DFT results

Compound; Symmetry; Functional; Remark; Result
AsCsP2Rb; Fmmm; r²SCAN+rVV10; -; volume 33.6 Å³/atom
Na3In(PO4)2; C2/m; r²SCAN; -; "nearest neighbours (P–O) 1.51 Å; nearest neighbours (In–O) 2.14 Å; nearest neighbours (Na–O) 2.26 Å"
AgCuGa2Y2; P3m1; r²SCAN; -; "states at the Fermi level per eV per atom of its element (Y 4d) 0.65; states at the Fermi level per eV per atom of its element (Cu 3d) 0.061; states at the Fermi level per eV per atom of its element (Ag 4d) 0.049; states at the Fermi level per eV per atom of its element (Ga 4s) 0.015; states at the Fermi level per eV per atom of its element (Ga 4p) 0.25"
MgRh4Sn3Sr2; P-4m2; r²SCAN; -; resistivity times mean free path along worst axis 24.2 ×10⁻¹⁶ Ω m²
GeAt2; P-3m1; r²SCAN + SOC; -; "valence spin splitting 0.00 meV; valence spin splitting coefficient α 0.00 eV Å; conduction spin splitting 0.00 meV; conduction spin splitting coefficient α 0.00 eV Å"
Co3W; P-6m2; r²SCAN; elastically unstable; density 12.2 g/cm³
AuInZr2; P4/mmm; r²SCAN; -; "reflectance (450 nm) 44 %; reflectance (550 nm) 45 %; reflectance (633 nm) 47 %; reflectance (650 nm) 49 %"
Au2In4Nd; Pnma; r²SCAN; -; states at Fermi level with spin-orbit coupling 0.28 per eV per atom